Calculations on the reaction MoOF3* + H2 → MoHOF2* + HF on β-Si3N4(0001) with 6.0 OH and 6.0 NH per nm², carrying the product of O-H* + MoOF4 → O-MoOF3* + HF (cell footprint 1.50 nm²) with rev-vdW-DF2//r2SCAN+rVV10 (remark: not checked against measurements; the precursor's own reaction is doubtful; the slab has a lower form) yield an activation barrier from the adsorbed state of 1.53 eV, an energy of the transition state with respect to the separated reactants of 1.44 eV, a ΔE<sub>r</sub> for forming the adsorbed products from the non-interacting reactants of 0.81 eV, a ΔE<sub>r</sub> for non-interacting reactants going to non-interacting products of 1.41 eV, a reaction energy from the separated reactants to the separated products, with the surface annealed of 1.37 eV and a by-product desorption energy of 0.60 eV.
With RPBE//r2SCAN+rVV10, we obtain for the etch step (*O)2HfF2 + HCl(g) → (*O)HfClF2···*OH (HCl adding across the Hf-O back bond; once the site has reacted with 1 HF; Hf in place of the reacting Si atom; the site also has a dative bond to *OH) on α-cristobalite SiO<sub>2</sub>(101) at a single-silanol coverage of 4.9 groups/nm² (computational cell spanning 1.63 nm² in the surface plane) (remark: r2SCAN+rVV10 missed its lab check on barriers) an activation energy from the adsorbed state of 0.22 eV, an energy of the transition state with respect to the infinitely separated reactants of 0.26 eV, an energy barrier for the reverse reaction of 0.32 eV and an overall activation energy (maximum energy increase from any state to any subsequent state) of 0.26 eV.
Calculations on the etch step (*Si)GeH2Cl + HF(g) → *SiH + GeH2ClF(g) (HF breaking the last Ge-Si back bond) on Si(111), with one H on each top Si atom (1.15 nm² cell) with HSE06-D3(BJ)//r2SCAN+rVV10 with a ωB97M-V cluster correction (remark: r2SCAN+rVV10 missed its lab check on barriers) yield an activation energy from the adsorbed state of 2.25 eV, an energy of the transition state with respect to the infinitely separated reactants of 1.98 eV and a backward barrier from the surface-bound products of 2.18 eV.
Calculations on the etch step (*Ge)3GeCl + H2O(g) + H2O(g) → (*Ge)3Ge(OH) + HCl(g) + H2O(g) (H2O replacing Cl, with a second H2O as the proton's relay) on slab of Ge(111) whose top-layer atoms are each capped with one Cl (computational cell spanning 1.25 nm² in the surface plane) with HSE06-D3(BJ)//r2SCAN+rVV10 with a ωB97M-V cluster correction (remark: r2SCAN+rVV10 missed its lab check on barriers; a lower path may exist) yield an activation energy from the adsorbed state of 0.92 eV, an energy of the transition state with respect to the infinitely separated reactants of 0.50 eV, a backward barrier from the surface-bound products of 0.52 eV and an overall E<sub>a</sub> (max. rise from any state to a later one, incl. desorption) of 0.98 eV.
Calculations on the reaction Si2H6(g) → SiH3* + SiH3* (dissociative adsorption; SiH3 goes to the Ge atom and SiH3 to the Si atom) at the two atoms of one dimer (bare Ge and bare Si) on otherwise H-terminated Ge(001)-(2×1) (cell cross-section 2.56 nm² parallel to the surface) with HSE06-D3(BJ)//r2SCAN+rVV10 with a ωB97M-V cluster correction (remark: r2SCAN+rVV10 missed its lab check on barriers) yield an activation energy from the adsorbed state of 0.99 eV, an E<sub>TS</sub> − E(separated reactants) of 0.33 eV, an activation energy for the back reaction of 2.83 eV and an overall activation energy, largest rise from any state to a later one of 0.99 eV.
With RPBE//r2SCAN+rVV10, we obtain for the reaction Ti(NMe2)4 → Ti(NMe2)3* + NMe2* (dissociative adsorption) on clean Ru(0001) (cell cross-section 1.01 nm² parallel to the surface) (remark: r2SCAN+rVV10 missed its lab check on barriers) an activation energy from the adsorbed state of 0.80 eV, an E<sub>TS</sub> − E(separated reactants) of 1.35 eV, an activation energy for the back reaction of 0.21 eV and an overall activation energy, largest rise from any state to a later one of 1.35 eV.
With optB88-vdW//r2SCAN+rVV10, we obtain for the reaction BuSH → SBu* + H* (by S-H scission; BuSH = butanethiol) on aminated m-HfO<sub>2</sub>(001) with 3.8 bridging NH<sub>2</sub>/nm² and 3.8 bridging OH/nm² (cell footprint 1.06 nm²) (remark: r2SCAN+rVV10 missed its lab check on barriers; the slab has a lower form) an activation barrier from the adsorbed state of 0.35 eV and an energy of the transition state with respect to the separated reactants of -0.53 eV.